Simulation summary

orthorhombic Cu2ZnSiS2Se2 (Fmm2, #42), pressurized to 4 GPa by r2SCAN (remark: without LO-TO splitting) → highest phonon wavenumber at q = 0 (without LO–TO splitting) 483 cm-1
SnHfO3 (R3m) by PBEsol → Debye characteristic temperature from elastic data 364.5 K
trigonal SnBi4Se7 (P-3m1, #164) by rVV10 → C33 49.35 GPa, C44 26.93 GPa, ν (Hill average) 0.260
orthorhombic ZrCuInAl (Pmmm, #47) by r²SCAN+SOC → electronic density of states near the Fermi level (within about 0.2 eV) 0.333 states/eV per atom, mean Fermi speed 6.153 10⁵ m/s